* interstitial H near the HfO2/Si(001) interface, 0.7 Å into the amorphous HfO2 from interface 1, the upper (001) face of Si against HfO2, bonded to 1 O at charge +1, bonded to 1 Hf + 1 Si at charge -1: hybrid DFT (HSE06) (remark: one site in one model; shallow levels aren't counted; its depth differs with its charge) charge state stable for all Fermi levels in the Si band gap 1 e
* B1 MgO, B–N defect pair (B_Mg–N_O), charge +1, spin 1/2, about Cs symmetry, nucleus: Mg with 5 O at 1.99 to 2.18 Å, 1 N at 2.23 Å and 1 B at 2.46 Å, 2.23 Å from the atom with the most spin, mean of 2 alike: PBEsol on HSE06 geometries (remark: this charge is never the stable one) e²qQ/h for ²⁵Mg 1.91 MHz, local spin population from Voronoi analysis 0.009 electrons
* interstitial O near the SiO2/Si(110) interface, 5.7 Å into amorphous SiO2 from interface 2, bonded to 1 H + 1 O at charge 0 and to 1 H + 1 Si at charge -2: DFT (r2SCAN) (remark: one site in one model; a metastable level in HSE06; the defect moves or rebonds away from this site; the same calculation in HSE06 missed its lab check) Et − Ev (0/-1), Si 0.65 eV
* dehydrated a-SiO2 surface carrying free OH groups (1.4 per nm²) alongside strained, exposed Si atoms, C atom (bonded to 2 H and 2 C; C-C 1.51 to 1.52 Å) of intact adsorbed (benzene)(1,3-cyclohexadiene)ruthenium, surface concentration Γ = 0.69 nm⁻²: PBEsol ΔSCF on r2SCAN+rVV10 geometries (remark: not checked against measurements; one small patch, and a learned potential made the glass; the surface is metastable, as it has a lower form) core-level C 1s binding-energy shift (relative to C bonded to 2 H and 2 C in gaseous Ru(C6H6)(chd)) 1.52 eV
* hydroxylated m-HfO2(-111) slab with 2.3 singly coordinated and 2.3 bridge-bonded OH groups per nm² of surface, Cl atom (in CH3Cl2Si; bonded to Si; accepting an H bond from O) of reacted SiMeCl3 (split into CH3Cl2Si (on Hf and O) and Cl (on Hf)), surface concentration Γ = 0.76 nm⁻²: r2SCAN ΔSCF on r2SCAN+rVV10 geometries (remark: its lab check passed, but had no case like this; other products may be lower) Cl 2p3/2 core ionization energy (relative to the vacuum level of the surface with no adsorbate, calibrated using one experimental peak) 205.18 eV
* bare (0001) face of beta-Si3N4, C atom (bonded to 3 H and N; C-N 1.49 Å; one of 2 alike) of intact adsorbed ZrCp(NMe2)3, surface concentration Γ = 0.67 nm⁻²: r2SCAN+rVV10 (remark: the surface is metastable, as it has a lower form; partly dissociated, with a bond stretched by over 18%) length of the C–H bond 1.09 angstrom, height above the topmost non-hydrogen atom of the adsorbate-free surface 2.4 angstrom
* WO2F2(ads) → WO2F(ads) + F(ads) on WSi2(112) (tetragonal, Si termination, O precoverage 4.8 nm⁻²), periodic surface cell of 1.24 square nanometres: optB88-vdW//rev-vdW-DF2 (remark: this method puts whole depositions too far uphill; the surface itself rearranges) surface reaction energy ΔE, each adsorbate in its own cell -0.56 eV
* a-InGaO (In:Ga = 1:1), O atom (bonded to 1 In and 2 Ga; to 2 In and 2 Ga without the defect; 2.60 Å from the defect) at an O vacancy (charge +2; the missing O was bonded to 3 In and 1 Ga; nearest metals In at 2.1 Å, Ga at 2.2 Å, In at 2.3 Å, In at 2.6 Å and Ga at 3.4 Å): DFT (r2SCAN) (remark: such values missed their lab check; a learned potential made the glass) ¹⁷O NMR quadrupolar coupling parameter C_Q 4.96 MHz, asymmetry parameter η of the electric field gradient tensor 0.56
* a shorted capacitor of polar (Pca21) Hf0.5Zr0.5O2 (111) between Ru(0001) electrodes, 6 cation planes thick, ordered alloy, hcp Ru strained to fit the film, single domain, polarization counted from cubic fluorite, with Ga in place of all the outermost cations and 1/2 O removed for each outermost cation at its top interface: LDA on r2SCAN+rVV10 geometries (remark: not checked against measurements; an interface reacted; such voltages were far off in lab checks, mostly with the wrong sign) built-in voltage (ΦBn,top − ΦBn,bottom)/q at D = 0 0.43 V
* parallel bilayer of H-WTe2 on GaS sliding from AbbA BcB to AbbA CaC stacking, atomic planes listed from the bottom, A/B/C for anions, layers strained to share one in-plane unit cell: DFT (LDA) (remark: not checked against measurements) peak interlayer shear stress (out of AbbA CaC stacking) 572 MPa
* MoP in P-6m2, Os diffusion via vacancies, occupying the Mo lattice site, associated with a missing Mo atom: PBEsol on r2SCAN geometries (remark: not checked against measurements; a structure wasn't relaxed in its final electronic state) solute–vacancy binding energy (positive = attractive) 0.22 eV
* NH2NH adsorbed on Ru(0001) precovered with trimethylenemethane at 2.9 per nm², 1.02 nm² cell, tmm: trimethylenemethane: rev-vdW-DF2 smallest bond length between N of the adsorbate and Ru of the surface 2.14 angstrom, N–H bond distance in the adsorbate 1.03 angstrom, intramolecular N–N bond length of the adsorbed species 1.45 angstrom
* ZrC in Fm-3m, Si diffusion via vacancies, occupying the C lattice site, associated with a missing C atom: optB86b-vdW on r2SCAN geometries (remark: not checked against measurements; activation energies built on it missed their lab check) barrier to long-range 3D migration 2.67 eV, E_saddle,max (solute hops) − E_min (solute–vacancy pair) 2.67 eV
* ZrO2(-111) (monoclinic, hydroxylated, bridging OH at 4.5 nm⁻²), Zr atom (in C4H12N2Zr; bonded to 2 N, and to 4 O of the surface) of the adsorbed product of the step O-H* + O-Zr(NMe2)3* → (O)2Zr(NMe2)2* + HNMe2 (earlier: Zr(NMe2)4 binds at O-H and loses NMe2 as HNMe2), surface concentration Γ = 0.75 nm⁻²: PBEsol ΔSCF on r2SCAN+rVV10 geometries (remark: not checked against measurements; the product may have lower forms; less sure for a transition metal in a compound) Zr 3d5/2 binding energy shift referenced to Zr bonded to 4 N in gas-phase tetrakis(dimethylamido)zirconium -0.03 eV
* isolated Sn adatom on H-covered Si(111) (H bound 1:1 to the top-layer Si atoms): HSE06//r2SCAN+rVV10 (remark: the same calculation in r2SCAN+rVV10 missed its lab check on barriers; it has partly or wholly broken a bond of the surface; assumes that the spin changes freely along the path) Ed (hopping, easiest direction) 0.936 eV
* bcc/hcp V(110)/Ru(0001) heterointerface, bottom-up, ≤ 2.5% lattice strain, aligned close-packed directions: DFT (PBEsol) (remark: the same calculation in r2SCAN missed its lab check; an idealized interface) interfacial work of adhesion, Ru overlayer on V 5.96 J/m²
* wurtzite AlN with Ca on 6.25% of the cation sites and compensating vacancies on 2.08% of the N sites, stress-free, one quasi-random Al45Ca3N47 cell, lowest unconstrained path found for polarization reversal in 48 formula units: r2SCAN+rVV10 average volume per cation in the transition-state structure 21.77 Å³, c/a ratio in the transition-state geometry 1.599, calculated Eg (at the transition state) 1.96 eV
* hydroxylated hexagonal La2O3(0001), with 10.0 OH per nm², surface O atom (bonded to 5 La; 3.3 Å below the adsorbate-free surface's top heavy atom) beside the adsorbed product of the step O-H* + AlMe3 → O-AlMe2* + CH4, coverage 0.83 per nm²: r2SCAN on r2SCAN+rVV10 geometries (remark: one of several forms of this termination; the surface is metastable, as it has a lower form; the product may have lower forms) Bader effective charge of oxygen in the ground state -1.39 e
* the reaction CH3CH2OH* + Cl* → CH3CH2O* + HCl* on Mo(110) precovered with 8.0 Cl per nm², 1.12 nm² cell: optB88-vdW//rev-vdW-DF2 (remark: the same calculation in rev-vdW-DF2 missed its lab check on clean surfaces' barriers; the barrier may be too high, as the path starts above the reactants' lowest state; the layer rearranges into a higher form than its reference, and a lower one may exist; it binds differently on the clean surface) TS energy shift, covered minus clean surface, gas-referenced 1.51 eV
* isolated slab with 6 metal-atom layers built from bulk P42/nmc Hf0.5Zr0.5O2 in the (110) orientation, indices based on a 3.6 × 3.6 × 5.2 Å unit cell, layered Hf/Zr ordering, 1 adsorbed NH3 per face, 26 Å² surface cell: r2SCAN+rVV10 (remark: not checked against measurements; the bare film is only metastable; it may have no barrier to the lower form; only metastable) mean NH3 uptake energy per molecule, relative to the adsorbate-free film (negative if downhill) -1.364 eV
* orthorhombic Hf0.5Zr0.5O2 between W(001) electrodes with 6.0 more O per nm², W atom (bonded to 1 O at 1.95 Å, 1 N at 2.08 Å and 6 W at 2.72 to 3.32 Å; bonded to the added N; in the electrode's outer plane that the polarization points away from) at N on O's site (1.3 Å outside the electrode's outer plane that the polarization points away from) in a stack: LAK ΔSCF on r2SCAN geometries (remark: atoms' shifts narrowly missed their lab check; one small model of the interface; the stack has a lower, rebuilt form) W 4f BE shift vs. the same atom without the defect -0.09 eV
* the reaction SiBr2I* → SiBr2* + I* on Si-terminated HfSi(210) (axes b < c < a): optB88-vdW//rev-vdW-DF2 (remark: not checked against measurements) surface reaction energy ΔE, each adsorbate in its own cell -0.33 eV
* polar o-phase (Pca21) Hf0.5Zr0.5O2 (001) film with 6 layers of metal ions and vacuum on both sides, polar axis c, Hf and Zr in alternate planes, 1×2 cell, with 2 × (OH⁻ added on the positive face and H⁺ added on the negative face), doped with 1 La for Hf and 1 F for O per 53 Å² cell, dopants in the outermost cation layer at the polarization's positive face: r2SCAN+rVV10 (remark: not checked against measurements; sensitive to the arrangement of H) change in vacuum-level discontinuity on dopant incorporation (surface with positive polarization charge minus surface with negative polarization charge) 0.11 eV
* C_O + H near the interface of amorphous Al2O3 on amorphous InGa3Zn2O8, 5.9 Å into the a-InGa3Zn2O8 from interface 1: DFT (r2SCAN) (remark: one site in one model; the passivant doesn't stay bonded at the defect; its depth differs with its charge; this method missed its lab check) oxygen-hydrogen bond length, charge state +7 0.976 angstrom, O-H stretch harmonic vibrational frequency in the +7 charge state 3579 cm⁻¹, anharmonic ν(O-H), q = +7 3382 cm⁻¹, harmonic ν̃(O–D) for defect charge +7 2605 cm⁻¹, anharmonic ν(O-D), q = +7 2501 cm⁻¹